| compound | system | theory | remark | result |
|---|---|---|---|---|
| the reaction CH3NH* → CH3* + NH* on Mo(111) | - | optB88-vdW//rev-vdW-DF2 | not checked against measurements | ΔEr (each adsorbed species calculated separately) -0.51 eV |
| 2×1-reconstructed Si(100) with both atoms of each dimer terminated by one H apiece | inhibitor layer of butylphosphonic acid (bound by BuPO3H2 + H* → PC4H10O3* + H2), 1.18 nm² cell | r²SCAN+rVV10 | this method missed its lab check on layers' densities and losses; this layer may not form | reaction energy per additional molecule on increasing the coverage from 0 to 0.8 nm⁻² -1.17 eV; reaction energy per additional molecule on increasing the coverage from 0.8 to 1.7 nm⁻² -1.64 eV; reaction energy per additional molecule on increasing the coverage from 1.7 to 2.5 nm⁻² -1.69 eV; reaction energy per additional molecule on increasing the coverage from 2.5 to 3.4 nm⁻² -1.59 eV; reaction energy per additional molecule on increasing the coverage from 3.4 to 4.2 nm⁻² -1.85 eV; reaction energy per additional molecule on increasing the coverage from 4.2 to 5.1 nm⁻² -1.23 eV |
| pristine Ru(0001) | reaction Ti(NMe2)4 → C8H23N4Ti* + H* (by C-H scission; Ti(NMe2)4 = tetrakis(dimethylamido)titanium) at a full inhibitor layer of acetic acid (bound by AcOH → C2H3O2* + ½ H2; 7.6 per nm²), less one molecule per cell,, 1.57 nm² cell | rev-vdW-DF2//r²SCAN+rVV10 | not checked against measurements | apparent activation energy relative to the separated reactants 0.97 eV; surface reaction barrier starting from the adsorbed state 1.46 eV; TS energy on the inhibited surface relative to that on the uninhibited surface, each at its best site 3.62 eV |
| gas-phase reaction e + RuF₄ → RuF₃ + F⁺ + 2e | - | r²SCAN-D4//ωB97X-D3(BJ) | not checked against measurements | 0 K thermochemical limit for the reaction 21.49 eV |
| gaseous GeClI2 | name: chlorodiiodogermyl radical | ωB97X-D3(BJ) | - | Hirshfeld charge on Ge 0.26 e; Hirshfeld charge on Cl -0.14 e; Hirshfeld (stockholder) charge of each I atom -0.06 e; Hirshfeld ρs(Ge) 0.51; Hirshfeld ρs(Cl) 0.11; Hirshfeld spin population per I atom 0.19 |
| Al(C₂H₅)F on Al/Ni-terminated NiAl(110) | - | RPBE//rev-vdW-DF2 | the same calculation in rev-vdW-DF2 missed its lab check | formation energy referenced to solid Al and gas-phase CH₄, HF and H₂ -0.52 eV |
| surface obtained from the bare (111) face of bixbyite-structured Y₂O₃ by exchanging 1.5 O per nm² for 2 Cl apiece | reaction O(surface) + Cl2(g) → 2 Cl(surface) + 1/2 O2(g), 1.94 nm² cell | r²SCAN+rVV10 | not checked against measurements | mean differential reaction energy over the range from zero to this coverage -3.24 eV |
| TiN(111), with a full layer of F in the places of the next N | surface Ti atom (bonded to 3 N and 3 F; 1.3 Å below the surface's top heavy atom; one of 12 alike) | r²SCAN ΔSCF on r²SCAN+rVV10 geometries | its lab check passed, but had no case like this; an idealized termination | Ti 2p3/2 chemical shift referenced to the substrate's own Ti 2p3/2 line -0.21 eV; Ti 2p3/2 initial-state shift vs. the substrate line 0.03 eV; Ti 2p3/2 XPS shift due to final-state effects, measured from the substrate's own peak -0.24 eV |